Compound & Space group & System & Functional & Remark & Result \\
\hline
titanium nitride (Ti$_2$N) & I4$_1$/amd, tetragonal & (0 0 1) slab, film thickness 10.9 Å & RPBE & doubtful: it includes the strain energy of another functional's geometry & specific surface energy 1.61 J m-2 \\
CsCl-type IrAl & - & Sn substituting for Al, 1 out of 16 & GGA-PBEsol & - & substitution energy 3.09 eV \\
tin hafnium germanide (SnHfGe$_2$) & R3m, rhombohedral & (11$\bar{2}$0) slab, film thickness 8.7 Å & DFT-LDA & doubtful: the cells may differ in a second way, such as a distortion that only some of them made, so their differences needn't come from the stated change & density of states within about 0.2 eV of the Fermi energy 0.623 states/eV per atom \\
Hf2CSi & Pmn21 & Al substituting for Si, 1 in 8 & rev-vdW-DF2 & doubtful: it includes the strain energy of another functional's geometry & substitution energy 0.98 eV \\
ruthenium nickel silicide (Ru$_2$NiSi$_6$) & Immm, orthorhombic & (1 0 0) slab, film thickness 3.9 Å & GGA-PBE & - & density of states within about 0.2 eV of the Fermi energy 0.345 states/eV per atom \\
hafnium niobium sulfide (HfNbS$_4$) & P2/m, monoclinic & free-standing 2D crystal, 2-layer slab & PBE+D3(BJ) & - & cleavage energy 0.53 J m-2 \\
HfZrO2STe & P21 & - & GGA-PBE & - & electron band mass 0.76 m_e \\
WMo$_2$ intermetallic & Fmmm, orthorhombic & (0 0 1) slab, film thickness 13.3 Å & DFT-LDA & - & density of states within about 0.2 eV of the Fermi energy 0.757 states/eV per atom \\